Computed values

Formula, Symmetry, Functional, ΔEf [eV atom⁻¹], experimental value
SbF3, C2221, r²SCAN+rVV10, -2.5, SbF3 (Ama2): formation enthalpy = -216.6 kcal/mol (298 K)
Ga₂Se₃ (gallium selenide), C222₁, HSE, -0.7, "Ga2Se3 (phase not stated): formation enthalpy = -406 kJ/mol (298 K, emf cell)"